Simulation summary

At the DFT (r2SCAN) level, AgScGe₂ (P4/nmm) shows a formation energy from the elements of -0.3 eV atom⁻¹.
According to SevenNet-0 (machine-learned potential), Rh₂CaO₆ (P-31m) has a formation energy from the elements of -1.2 eV atom⁻¹.
At the TPSS level, Pb₄ZnS₄Se (R3m) (remark: doubtful: it includes the strain energy of another functional's geometry) shows a formation energy from the elements of -0.5 eV atom⁻¹.
At the hybrid DFT (HSE06) level, Mo₂AgAlO₈ (P-3m1) shows a formation energy from the elements of -2.0 eV atom⁻¹.
According to RPA@r2SCAN, Mg2SiGeO6 (C2/m) has a formation energy from the elements of -2.6 eV atom⁻¹.
At the PET-MAD-S 1.6 (machine-learned potential) level, Ge3TeS3Se2 (P3m1) (remark: doubtful: it includes the strain energy of another functional's geometry) shows a formation energy from the elements of -0.1 eV atom⁻¹.
According to hybrid DFT (HSE06), Ga₂CuAg₂ (I4mm) has a formation energy from the elements of 0.0 eV atom⁻¹.
According to DFT (LDA), VW₃S₂Se₄Te₂ (P3m1) (remark: doubtful: it includes the strain energy of another functional's geometry) has a formation energy from the elements of -0.6 eV atom⁻¹.
At the r2SCAN+rVV10 level, Al₂Ge₂TeSe (P2/m) shows a formation energy from the elements of -0.4 eV atom⁻¹.
At the PET-OMat-S (machine-learned potential) level, BiRh₃Mn₂ (P-3m1) shows a formation energy from the elements of -0.1 eV atom⁻¹.
According to MACE-MPA-0 (machine-learned potential), GaHg₂CuSe₃S (Cm) (Cm configuration, 50% heteroatomic pairs) has a formation energy from the elements of -0.3 eV atom⁻¹.
At the DFT (r2SCAN) level, Cu5Zn2Al (I4/mmm) shows a formation energy from the elements of -0.1 eV atom⁻¹.